DFT results

| Formula | System | Functional | Remark | Result |
|---|---|---|---|---|
| amorphous HfO2 film surface with an areal OH density of 6.7/nm² | reaction O-H* + MoO2Cl2 → O-MoO2Cl* + HCl at a full inhibitor layer of (dimethylamino)trimethylsilane (bound by SiMe3(NMe2) + H* → SiC3H9* + C2H7N; 2.5 per nm²), 1.19 nm² surface unit cell | r2SCAN+rVV10 | an unconfirmed saddle; one patch of a glass that a learned potential made | partial charge of the reacting O atom at the transition state from Bader analysis -1.18 e; partial charge of the reacting H atom at the transition state from Bader analysis 0.35 e; partial charge of the reacting Mo atom at the transition state from Bader analysis 2.63 e; partial charge of the reacting Cl atom at the transition state from Bader analysis -0.36 e |
| bare Rh(111) | S atom (bonded to 3 Rh of the surface) of reacted H2S (split into S (on Rh) and 2 × H (on Rh)), coverage 1.01 per nm² | r2SCAN ΔSCF on r2SCAN+rVV10 geometries | not checked against measurements; other products may be lower | S 2p3/2 CLS relative to S coordinated to 2 H in an isolated H2S molecule, with the pre-adsorption surface work function added -3.43 eV; initial-state S 2p3/2 CLS vs S bonded to 2 H in H2S(g), after adding Φ of the adsorbate-free surface 1.36 eV; core-hole screening part of ΔEB(S 2p3/2) relative to S coordinated by 2 H in H2S(g), with the adsorbate-free work function Φ added -4.79 eV |